r2SCAN run on low-density a-InGaZnO₄ model with ρ = 5.53 g·cm⁻³, Zn atom (bonded to 4 O; 3.88 Å from the defect) at interstitial H (charge +1; as a hydroxyl; nearest metals In at 2.6 Å, In at 2.7 Å, Zn at 2.8 Å, Zn at 3.0 Å and In at 3.1 Å) (remark: such values missed their lab check; a learned potential made the glass) finished: ⁶⁷Zn quadrupole coupling constant (C_Q) = 22.2 MHz, asymmetry parameter η of the electric field gradient tensor = 0.49